Relaxed structures from a DFT study of these cases:
- an N vacancy with added H near the interface of SiO2 on the polar faces of GaN
- an N vacancy near the interface of SiO2 on the polar faces of GaN

They can include metastable forms and reference structures, such as a clean host or a free molecule. Learned potentials proposed many of the starting structures, and made any amorphous part.

A periodic cell (Ga79H7N74O73Si33), relaxed in r2SCAN:
266
Lattice="11.4786 0 0 -0.4415 11.4701 0 0.483 -0.349 25.1699" pbc="T T T"
N 2.306 8.893 0.425
N 8.478 7.269 0.483
N 4.601 11.175 0.598
N 9.396 4.224 0.68
N 6.265 4.937 0.747
N 3.242 5.777 0.724
N 0.133 6.525 0.709
N 5.42 8.065 0.688
N 1.894 0.51 0.847
N 1.024 3.512 0.846
N 10.716 9.62 0.811
N 7.723 10.429 0.828
N 10.313 1.245 0.899
N 7.178 2.003 0.936
N 4.146 2.781 1.001
Ga 8.039 5.494 1.23
Ga 10.273 7.787 1.237
Ga 4.071 9.409 1.192
Ga 1.895 7.102 1.264
Ga 7.218 8.615 1.291
Ga 1.036 10.136 1.312
Ga 6.757 0.181 1.395
Ga 3.725 0.941 1.351
Ga 8.973 2.484 1.437
Ga 2.774 4.038 1.443
Ga 11.132 4.782 1.351
Ga 5.019 6.251 1.381
Ga 0.565 1.75 1.499
Ga 9.46 10.943 1.484
Ga 5.893 3.289 1.615
N 8.121 5.573 3.192
N 10.284 7.825 3.223
N 7.215 8.609 3.237
N 4.076 9.385 3.186
N 3.672 0.938 3.327
N 11.155 4.758 3.309
N 5.014 6.321 3.333
N 1.92 7.072 3.25
N 1.027 10.104 3.272
N 6.74 0.193 3.359
N 0.574 1.711 3.419
N 8.933 2.481 3.393
N 2.765 4.012 3.375
N 9.421 10.891 3.408
N 5.871 3.332 3.546
Ga 5.427 8.145 3.818
Ga 9.378 4.284 3.941
Ga 0.134 6.554 3.897
Ga 8.536 7.333 3.897
Ga 2.35 8.845 3.92
Ga 10.746 9.583 3.938
Ga 1.904 0.409 3.964
Ga 10.274 1.215 4.025
Ga 7.165 1.98 4.049
Ga 4.073 2.716 4.032
Ga 0.994 3.506 3.993
Ga 3.245 5.796 3.954
Ga 7.635 10.383 3.96
Ga 4.53 11.132 3.959
Ga 6.424 5.167 4.103
N 5.463 8.274 5.785
N 1.825 0.348 5.917
N 0.926 3.456 5.925
N 9.313 4.272 5.894
N 3.251 5.712 5.899
N 0.143 6.523 5.873
N 8.533 7.35 5.859
N 2.342 8.817 5.888
N 10.725 9.567 5.892
N 7.62 10.379 5.916
N 4.515 11.11 5.926
N 10.233 1.188 5.971
N 7.093 1.973 5.989
N 3.936 2.581 5.957
H 5.189 7.325 6.023
Ga 7.92 5.566 6.408
Ga 8.881 2.481 6.549
Ga 11.095 4.745 6.524
Ga 1.945 7.012 6.507
Ga 10.284 7.794 6.527
Ga 9.399 10.837 6.543
Ga 6.721 0.152 6.582
Ga 3.568 0.83 6.576
Ga 0.545 1.66 6.566
Ga 2.671 3.928 6.564
Ga 7.23 8.598 6.551
Ga 4.067 9.358 6.579
Ga 0.982 10.054 6.575
Ga 5.677 3.137 6.694
Ga 5.017 5.405 6.737
N 1.918 6.999 8.432
N 6.739 0.081 8.538
N 3.599 0.836 8.531
N 0.574 1.629 8.525
N 8.887 2.413 8.475
N 2.681 3.956 8.513
N 11.102 4.683 8.467
N 7.956 5.458 8.459
N 10.237 7.757 8.481
N 7.175 8.518 8.505
N 4.105 9.268 8.54
N 9.409 10.776 8.495
N 4.982 6.178 8.553
N 0.986 10.042 8.554
N 5.804 3.092 8.652
Ga 10.237 1.14 9.023
Ga 0.138 6.484 8.988
Ga 3.986 2.656 9.127
Ga 9.317 4.198 9.09
Ga 2.311 8.75 9.143
Ga 4.52 11.085 9.146
Ga 1.863 0.346 9.242
Ga 7.157 1.866 9.19
Ga 0.929 3.42 9.194
Ga 3.184 5.719 9.196
Ga 8.472 7.218 9.152
Ga 5.44 7.959 9.16
Ga 10.715 9.501 9.207
Ga 7.651 10.292 9.17
Ga 6.252 4.889 9.293
N 10.202 1.139 10.901
N 0.204 6.48 10.853
N 3.933 2.705 11.005
N 9.316 4.17 11.042
N 7.113 1.893 11.131
N 3.198 5.714 11.118
N 8.478 7.212 11.145
N 2.349 8.751 11.089
N 7.716 10.313 11.117
N 4.51 11.098 11.13
N 0.86 3.385 11.217
N 5.465 7.993 11.201
N 1.893 0.356 11.293
N 6.194 4.894 11.289
N 10.763 9.441 11.251
Ga 4.109 9.28 11.476
Ga 11.067 4.803 11.584
Ga 10.318 7.548 11.648
Ga 6.779 0.1 11.724
Ga 0.401 1.526 11.722
Ga 8.903 2.38 11.68
Ga 9.512 10.862 11.684
Ga 3.712 0.984 11.771
Ga 5.691 3.054 11.751
Ga 2.671 3.954 11.826
Ga 7.993 5.404 11.781
Ga 1.864 6.955 11.79
Ga 7.248 8.562 11.876
Ga 1.071 9.985 11.918
Ga 4.892 6.219 11.96
O 10.607 6.006 13.035
O 10.953 0.293 13.191
O 4.878 1.995 13.235
H 1.648 6.909 13.299
O 8.948 1.974 13.449
H 2.657 3.914 13.351
O 6.194 11.259 13.464
O 8.175 5.262 13.57
O 7.399 8.891 13.674
O 1.481 9.758 13.66
O 4.796 6.352 13.784
Si 9.601 5.545 14.24
Si 9.822 0.897 14.264
Si 7.073 10.306 14.412
O 8.499 11.08 14.745
Si 4.97 2.396 14.83
O 6.062 3.617 14.874
O 3.163 8.06 14.904
Si 2.397 9.483 14.941
O 10.154 4.222 14.958
O 3.562 10.627 14.957
Si 3.932 6.652 15.118
O 2.821 5.463 15.322
O 9.63 6.804 15.26
O 3.522 2.885 15.354
O 10.583 1.647 15.479
O 0.991 3.467 15.683
O 6.107 10.197 15.726
O 5.458 1.175 15.761
Si 10.901 3.177 15.935
Si 2.499 3.999 15.934
O 7.371 5.839 16.024
Si 4.75 11.055 15.983
Si 6.783 4.308 16.156
O 1.546 9.566 16.299
Si 8.527 6.94 16.423
O 4.791 6.772 16.529
O 8.205 8.522 16.63
O 7.918 3.296 16.695
O 10.509 9.885 16.844
O 5.632 4.433 17.298
O 10.362 3.339 17.471
O 2.627 4.098 17.519
Si 0.501 9.605 17.502
Si 9.027 9.655 17.469
O 4.226 10.791 17.491
O 8.11 10.976 17.662
Si 5.278 5.926 17.849
O 9.124 6.472 17.852
Si 8.829 3.203 18.042
O 0.526 8.184 18.301
O 0.922 10.813 18.517
O 6.61 6.428 18.677
O 8.575 1.82 18.819
Si 2.748 4.867 18.915
O 4.069 5.814 18.91
Si 4.874 -0.171 19.016
Si 8.008 0.318 18.975
O 9.374 9.197 18.991
O 6.418 0.281 19.126
O 8.369 4.366 19.084
Si 8.146 5.975 19.05
O 1.46 5.809 19.181
O 3.993 1.17 19.274
Si 1.002 7.308 19.583
O 2.895 3.666 19.964
O 4.028 10.063 20.009
Si 1.196 -0.132 20.05
O 2.288 8.042 20.229
O 1.654 1.402 20.293
Si 3.13 2.109 20.289
Si 9.433 10.113 20.337
O 8.141 11.076 20.321
O 8.613 6.633 20.441
O 10.689 11.121 20.451
O 11.247 7.142 20.642
Si 2.872 9.379 20.932
O 1.664 10.449 21.042
Si 9.783 7.38 21.28
O 9.495 8.966 21.458
O 3.969 2.218 21.664
O 5.334 0.069 22.341
O 3.252 8.942 22.456
Si 4.837 1.515 22.812
O 9.668 6.787 22.808
O 5.733 9.005 23.417
O 4.935 4.499 23.508
O 11.073 4.636 23.522
O 1.12 7.692 23.504
O 6.062 2.266 23.576
O 9.796 2.269 23.585
O 8.371 4.445 23.627
O 2.344 5.081 23.566
O 6.991 6.613 23.647
O 1.134 1.231 23.725
O 7.797 -0.186 23.784
O 4.294 6.941 23.801
Si 2.297 8.739 23.77
O 8.331 8.696 23.811
Ga 5.614 10.748 23.782
O 9.925 10.702 23.808
Ga 0.776 5.938 23.918
Si 8.543 7.111 23.921
O 1.674 10.248 23.86
O 3.707 1.102 23.969
Si 9.806 3.805 24.026
Ga 6.617 4.029 23.975
Ga 10.868 0.942 24.093
Si 3.796 5.415 24.095
Si 5.747 7.599 24.085
Si 8.454 10.232 24.226
Si 2.326 0.326 24.258
H 1.522 3.106 24.992
H 11.144 9.394 24.965
H 7.592 1.646 25.08
H 4.751 2.46 25.158

A periodic cell (Ga79H7N74O73Si33), relaxed in r2SCAN:
266
Lattice="11.4786 0 0 -0.4415 11.4701 0 0.483 -0.349 25.1699" pbc="T T T"
N 2.337 8.831 0.439
N 8.492 7.199 0.49
N 4.614 11.093 0.617
N 9.43 4.159 0.664
N 6.293 4.862 0.748
N 3.268 5.717 0.748
N 0.149 6.468 0.705
N 5.433 7.973 0.716
N 1.053 3.449 0.842
N 10.745 9.553 0.814
N 7.75 10.329 0.837
N 1.927 0.449 0.85
N 10.351 1.164 0.886
N 7.222 1.91 0.907
N 4.16 2.711 0.992
Ga 8.067 5.417 1.228
Ga 10.285 7.725 1.24
Ga 4.101 9.322 1.236
Ga 11.163 4.723 1.343
Ga 1.911 7.048 1.266
Ga 7.22 8.524 1.329
Ga 1.063 10.077 1.317
Ga 6.785 0.087 1.373
Ga 3.753 0.873 1.368
Ga 9.017 2.412 1.402
Ga 5.048 6.161 1.431
Ga 0.595 1.687 1.492
Ga 2.799 3.977 1.452
Ga 9.482 10.869 1.484
Ga 5.926 3.189 1.563
N 8.155 5.484 3.188
N 1.919 7.041 3.242
N 10.278 7.774 3.228
N 4.116 9.283 3.242
N 6.774 0.075 3.328
N 11.195 4.709 3.297
N 7.195 8.502 3.28
N 1.046 10.068 3.281
N 3.716 0.887 3.352
N 0.611 1.661 3.413
N 8.995 2.409 3.353
N 2.796 3.962 3.381
N 5.053 6.176 3.397
N 9.432 10.822 3.409
N 5.929 3.181 3.486
Ga 7.242 1.849 3.942
Ga 9.43 4.211 3.924
Ga 0.135 6.513 3.892
Ga 8.536 7.244 3.911
Ga 2.36 8.805 3.937
Ga 10.766 9.528 3.945
Ga 1.943 0.372 3.972
Ga 10.319 1.142 4.011
Ga 4.127 2.685 4.024
Ga 1.026 3.458 3.992
Ga 3.227 5.762 3.965
Ga 5.428 7.993 3.958
Ga 7.654 10.272 3.965
Ga 4.566 11.053 3.964
Ga 6.493 4.961 4.107
N 1.921 0.39 5.927
N 7.324 1.718 5.872
N 0.961 3.444 5.923
N 9.41 4.192 5.873
N 3.052 5.81 5.886
N 0.063 6.525 5.865
N 8.475 7.235 5.875
N 5.382 7.966 5.942
N 2.328 8.844 5.901
N 10.747 9.539 5.9
N 7.638 10.236 5.923
N 4.548 11.068 5.932
N 10.308 1.117 5.958
N 4.068 2.74 5.969
H 6.573 2.318 6.194
Ga 7.96 5.403 6.391
Ga 9.004 2.426 6.525
Ga 11.132 4.735 6.526
Ga 1.804 7.083 6.515
Ga 10.219 7.776 6.531
Ga 9.407 10.784 6.542
Ga 6.765 0.006 6.583
Ga 3.682 0.918 6.568
Ga 0.599 1.656 6.567
Ga 2.662 4.029 6.564
Ga 7.155 8.47 6.582
Ga 4.087 9.291 6.593
Ga 1.005 10.097 6.582
Ga 5.41 3.973 6.731
Ga 4.782 6.251 6.711
N 8.894 2.453 8.441
N 1.874 7.069 8.449
N 6.736 0.14 8.524
N 3.62 0.926 8.519
N 0.578 1.674 8.524
N 5.807 3.281 8.515
N 2.669 4.036 8.516
N 11.097 4.725 8.47
N 7.947 5.503 8.453
N 10.212 7.803 8.487
N 7.151 8.563 8.548
N 9.405 10.811 8.492
N 4.086 9.344 8.565
N 0.984 10.105 8.562
N 4.9 6.355 8.688
Ga 10.24 1.173 9.011
Ga 0.109 6.531 9.003
Ga 7.126 1.97 9.09
Ga 4.003 2.749 9.083
Ga 9.305 4.241 9.08
Ga 4.513 11.151 9.141
Ga 1.88 0.408 9.235
Ga 0.926 3.467 9.195
Ga 3.135 5.798 9.249
Ga 8.457 7.264 9.162
Ga 2.299 8.81 9.166
Ga 10.714 9.544 9.208
Ga 7.651 10.341 9.173
Ga 6.215 5.043 9.29
Ga 5.416 8.085 9.274
N 10.194 1.193 10.884
N 0.184 6.534 10.866
N 3.944 2.784 10.965
N 9.3 4.226 11.03
N 7.084 1.972 11.053
N 2.337 8.812 11.115
N 7.707 10.377 11.117
N 4.498 11.172 11.123
N 0.849 3.439 11.214
N 3.16 5.775 11.172
N 8.461 7.27 11.157
N 1.894 0.422 11.29
N 6.174 4.98 11.287
N 5.444 8.089 11.293
N 10.754 9.497 11.255
Ga 4.082 9.371 11.536
Ga 8.882 2.433 11.639
Ga 11.051 4.852 11.585
Ga 6.769 0.178 11.695
Ga 0.391 1.583 11.713
Ga 5.687 3.135 11.728
Ga 10.3 7.604 11.658
Ga 9.502 10.92 11.675
Ga 3.711 1.067 11.75
Ga 2.66 4.002 11.83
Ga 7.981 5.461 11.783
Ga 1.831 7.022 11.826
Ga 7.244 8.632 11.899
Ga 1.058 10.052 11.931
Ga 4.868 6.29 11.991
O 10.587 6.045 13.042
O 10.948 0.361 13.176
O 4.868 2.06 13.211
H 1.583 6.989 13.331
O 6.639 -0.15 13.439
O 8.927 2.028 13.411
H 2.645 3.881 13.351
O 8.157 5.299 13.57
O 7.427 8.959 13.688
O 1.462 9.81 13.675
O 4.787 6.374 13.818
Si 9.81 0.967 14.241
Si 9.58 5.589 14.245
Si 7.077 10.379 14.4
O 8.495 11.156 14.739
Si 4.955 2.44 14.815
O 6.053 3.653 14.872
O 3.149 8.093 14.907
Si 2.385 9.52 14.949
O 10.133 4.273 14.977
O 3.559 10.655 14.952
Si 3.915 6.687 15.142
O 3.507 2.926 15.342
O 2.801 5.501 15.35
O 9.607 6.849 15.264
O 10.568 1.708 15.46
O 5.436 1.215 15.743
O 0.975 3.516 15.702
O 6.112 10.258 15.711
Si 10.885 3.226 15.944
Si 2.488 4.031 15.949
O 7.359 5.864 16.032
Si 4.746 11.094 15.975
Si 6.771 4.334 16.161
O 1.549 9.6 16.317
Si 8.513 6.964 16.436
O 4.769 6.81 16.557
O 7.898 3.314 16.702
O 8.19 8.542 16.663
O 10.511 9.884 16.854
O 5.615 4.46 17.297
O 10.343 3.364 17.482
O 2.634 4.096 17.535
Si 0.501 9.6 17.517
Si 9.032 9.666 17.491
O 4.237 10.811 17.483
O 8.122 10.991 17.68
Si 5.264 5.948 17.863
O 9.114 6.479 17.859
Si 8.81 3.217 18.049
O 0.532 8.162 18.287
O 0.912 10.79 18.556
O 6.599 6.448 18.686
O 8.563 1.834 18.829
Si 2.752 4.858 18.936
O 4.064 5.818 18.932
Si 4.882 -0.178 19.016
Si 8.015 0.326 18.994
O 9.393 9.213 19.012
O 6.425 0.271 19.145
O 8.345 4.377 19.093
Si 8.133 5.986 19.057
O 1.459 5.794 19.204
O 3.996 1.159 19.274
Si 0.998 7.299 19.583
O 2.915 3.655 19.984
O 4.034 10.045 19.996
Si 1.209 -0.143 20.088
O 2.277 8.044 20.226
O 1.664 1.395 20.31
Si 3.144 2.094 20.301
O 8.16 11.092 20.339
O 8.601 6.639 20.449
Si 9.442 10.115 20.367
O 10.708 11.108 20.513
O 11.238 7.144 20.637
Si 2.888 9.365 20.937
O 1.698 10.453 21.074
Si 9.778 7.369 21.289
O 9.486 8.954 21.477
O 3.999 2.173 21.669
O 5.369 0.007 22.34
O 3.285 8.902 22.45
Si 4.869 1.456 22.808
O 9.678 6.743 22.806
O 4.954 4.436 23.526
O 11.094 4.583 23.5
O 1.173 7.621 23.495
O 5.74 8.929 23.451
O 6.094 2.208 23.568
O 9.834 2.203 23.58
O 8.399 4.381 23.619
O 2.364 4.998 23.598
O 1.164 1.153 23.718
O 6.998 6.534 23.663
O 7.806 -0.267 23.813
O 4.297 6.877 23.813
O 8.327 8.62 23.808
Si 2.342 8.673 23.773
O 9.934 10.626 23.81
Ga 5.618 10.674 23.791
Ga 0.8 5.876 23.917
Si 8.552 7.039 23.929
O 1.703 10.176 23.875
O 3.74 1.03 23.961
Si 9.837 3.742 24.012
Ga 6.643 3.974 23.971
Ga 10.898 0.862 24.081
Si 3.814 5.347 24.119
Si 5.757 7.52 24.113
Si 8.469 10.147 24.236
Si 2.359 0.257 24.259
H 1.56 3.049 24.988
H 11.176 9.327 24.968
H 7.645 1.539 25.051
H 4.732 2.388 25.147

A periodic cell (Ga79H7N74O73Si33, charge +4), relaxed in HSE06:
266
Lattice="11.4786 0 0 -0.4415 11.4701 0 0.483 -0.349 25.1699" pbc="T T T"
N 8.476 7.29 0.405
N 2.313 8.862 0.421
Ga 7.955 5.442 0.565
N 4.595 11.145 0.609
N 9.421 4.197 0.654
N 0.117 6.488 0.704
N 5.417 8.054 0.664
N 1.91 0.491 0.834
N 3.203 5.774 0.761
N 10.717 9.59 0.818
N 7.723 10.384 0.837
N 10.321 1.226 0.886
N 7.221 1.951 0.85
N 4.092 2.746 0.919
N 1.02 3.498 0.876
Ga 10.268 7.76 1.221
Ga 4.066 9.386 1.199
N 6.314 5.015 1.277
Ga 1.856 7.107 1.268
Ga 7.201 8.579 1.309
Ga 1.044 10.115 1.289
Ga 6.756 0.131 1.379
Ga 3.72 0.899 1.361
Ga 8.992 2.46 1.437
Ga 5.862 3.147 1.411
Ga 11.137 4.77 1.38
Ga 4.918 6.344 1.383
Ga 0.576 1.721 1.489
Ga 2.766 4.025 1.468
Ga 9.464 10.92 1.474
Ga 6.293 5.009 3.237
N 10.247 7.791 3.236
N 4.102 9.348 3.223
N 6.765 0.146 3.344
N 3.68 0.916 3.337
N 11.149 4.746 3.34
N 1.883 7.076 3.265
N 7.199 8.552 3.279
N 1.034 10.093 3.264
N 0.59 1.699 3.417
N 8.963 2.467 3.393
N 5.856 3.158 3.396
N 2.782 4.008 3.397
N 4.93 6.341 3.353
N 9.427 10.868 3.406
N 8.008 5.502 3.848
Ga 0.119 6.552 3.919
Ga 5.419 8.098 3.939
Ga 2.355 8.848 3.931
Ga 10.763 9.575 3.932
Ga 1.914 0.394 3.961
Ga 10.306 1.179 4.03
Ga 7.2 1.922 3.993
Ga 4.089 2.695 3.994
Ga 1.018 3.482 4.006
Ga 9.454 4.198 4.042
Ga 3.196 5.807 3.967
Ga 8.541 7.377 4
Ga 7.651 10.348 3.967
Ga 4.552 11.109 3.952
H 7.762 5.447 4.83
N 1.901 0.399 5.918
N 7.22 1.926 5.942
N 1.043 3.467 5.938
N 3.235 5.778 5.922
N 0.128 6.538 5.898
N 5.461 8.085 5.923
N 2.371 8.851 5.902
N 10.777 9.596 5.893
N 7.664 10.325 5.928
N 4.571 11.13 5.924
N 10.302 1.186 5.977
N 4.089 2.711 5.954
N 9.434 4.24 5.998
N 8.547 7.336 5.979
Ga 1.873 7.086 6.54
Ga 6.793 0.094 6.596
Ga 3.628 0.874 6.584
Ga 0.611 1.682 6.602
Ga 8.978 2.446 6.614
Ga 2.77 4.005 6.611
Ga 11.255 4.732 6.598
Ga 10.349 7.876 6.597
Ga 4.107 9.388 6.605
Ga 1.035 10.11 6.609
Ga 9.441 10.843 6.574
Ga 5.793 2.855 6.704
Ga 4.725 6.564 6.742
Ga 7.214 8.585 6.657
Ga 8.526 5.658 6.848
N 6.786 0.157 8.537
N 3.666 0.918 8.518
N 0.633 1.681 8.546
N 8.946 2.458 8.515
N 5.871 3.245 8.523
N 2.735 4.023 8.529
N 11.171 4.729 8.519
N 1.953 7.06 8.456
N 10.291 7.813 8.528
N 9.46 10.819 8.512
N 8.076 5.527 8.641
N 5.012 6.293 8.572
N 7.219 8.576 8.591
N 4.152 9.33 8.558
N 1.041 10.106 8.573
Ga 10.307 1.169 9.072
Ga 4.04 2.734 9.129
Ga 0.184 6.537 9.072
Ga 7.212 1.94 9.211
Ga 9.432 4.191 9.233
Ga 3.203 5.774 9.25
Ga 2.359 8.815 9.193
Ga 7.708 10.37 9.224
Ga 4.565 11.148 9.176
Ga 1.928 0.409 9.287
Ga 0.994 3.457 9.263
Ga 6.284 4.998 9.296
Ga 8.549 7.346 9.306
Ga 5.487 8.077 9.295
Ga 10.776 9.564 9.272
N 10.257 1.194 10.932
N 0.244 6.533 10.92
N 4.011 2.773 10.982
N 7.143 1.971 11.123
N 9.387 4.21 11.13
N 3.247 5.777 11.14
N 2.404 8.812 11.123
N 7.766 10.383 11.149
N 4.554 11.167 11.129
N 8.535 7.285 11.231
N 1.955 0.422 11.315
N 0.916 3.435 11.258
N 6.237 4.967 11.264
N 5.498 8.071 11.266
N 10.805 9.496 11.278
Ga 4.146 9.368 11.559
Ga 8.948 2.417 11.73
Ga 11.135 4.859 11.687
Ga 9.56 10.921 11.74
Ga 6.82 0.17 11.751
Ga 3.775 1.062 11.807
Ga 0.449 1.57 11.784
Ga 5.735 3.127 11.788
Ga 2.736 4.008 11.842
Ga 8.04 5.461 11.821
Ga 1.917 7.019 11.841
Ga 10.378 7.602 11.763
Ga 7.29 8.635 11.938
Ga 4.93 6.28 12.013
Ga 1.11 10.046 11.952
O 10.62 6.066 13.097
O 10.984 0.357 13.213
O 4.888 2.03 13.215
H 1.679 6.911 13.343
H 2.78 3.934 13.361
O 8.926 1.955 13.464
O 6.192 11.246 13.458
O 8.191 5.286 13.59
O 7.432 8.914 13.712
O 1.444 9.723 13.674
O 4.801 6.379 13.812
Si 9.829 0.918 14.3
Si 9.601 5.569 14.296
Si 7.083 10.328 14.434
O 8.513 11.092 14.735
Si 4.944 2.4 14.839
O 6.038 3.611 14.886
O 3.128 8.04 14.919
O 3.552 10.59 14.908
O 10.154 4.227 14.963
Si 2.369 9.464 14.956
Si 3.91 6.646 15.144
O 3.482 2.873 15.317
O 2.81 5.443 15.292
O 9.605 6.811 15.318
O 10.571 1.666 15.508
O 5.412 1.155 15.729
O 0.968 3.476 15.696
O 6.101 10.21 15.718
Si 2.478 3.993 15.926
Si 4.724 11.034 15.948
Si 10.884 3.193 15.971
O 7.34 5.819 16.038
Si 6.752 4.293 16.182
O 1.508 9.573 16.295
Si 8.478 6.923 16.461
O 4.747 6.753 16.558
O 7.885 3.282 16.713
O 8.133 8.493 16.667
O 10.444 9.829 16.805
O 5.596 4.416 17.311
O 4.197 10.74 17.44
O 10.322 3.343 17.495
O 2.634 4.094 17.502
Si 0.428 9.538 17.465
Si 8.978 9.63 17.47
O 8.067 10.952 17.668
Si 5.234 5.902 17.87
O 9.073 6.441 17.885
Si 8.79 3.176 18.06
O 0.465 8.091 18.214
O 0.814 10.704 18.53
O 6.561 6.393 18.708
O 8.527 1.792 18.829
Si 2.715 4.846 18.904
O 4.036 5.787 18.943
Si 4.821 -0.211 18.953
Si 7.948 0.293 18.967
O 9.356 9.189 18.989
O 6.355 0.263 19.117
O 8.315 4.324 19.118
Si 8.09 5.929 19.061
O 3.907 1.119 19.167
O 1.422 5.769 19.182
Si 0.943 7.271 19.52
O 2.847 3.625 19.937
Si 1.113 -0.183 20.028
O 3.968 10.033 19.956
Si 3.003 2.044 20.141
O 1.526 1.374 20.152
O 2.19 8.052 20.183
Si 9.37 10.095 20.332
O 8.077 11.051 20.319
O 8.549 6.568 20.471
O 10.633 11.078 20.517
O 11.193 7.119 20.596
Si 2.811 9.367 20.877
O 1.647 10.482 21.043
Si 9.739 7.362 21.217
O 9.419 8.93 21.442
O 3.78 2.041 21.565
O 5.225 -0.154 22.282
O 3.195 8.875 22.408
Si 4.736 1.321 22.584
O 9.647 6.789 22.782
O 6.104 2.129 22.985
Ga 6.617 3.774 23.322
O 5.671 8.939 23.408
O 9.826 2.207 23.519
O 11.034 4.642 23.473
O 1.118 7.635 23.542
O 2.387 4.968 23.604
O 7.037 6.576 23.649
O 1.172 1.228 23.749
O 4.358 6.797 23.743
Si 2.277 8.711 23.728
O 8.224 8.762 23.744
O 7.727 -0.17 23.849
Si 8.547 7.226 23.845
Ga 5.57 10.675 23.754
O 9.892 10.682 23.832
O 3.761 1.048 23.919
O 5.044 4.346 23.879
O 8.29 4.288 23.86
Ga 0.82 5.877 23.894
O 1.669 10.22 23.872
Si 9.891 3.702 24.007
Ga 10.916 0.888 24.062
Si 5.758 7.539 24.058
Si 2.361 0.298 24.24
Si 3.82 5.332 24.157
Si 8.414 10.259 24.237
H 7.736 1.483 25.001
H 1.534 3.099 25.024
H 11.145 9.356 24.972
H 4.521 2.397 25.073
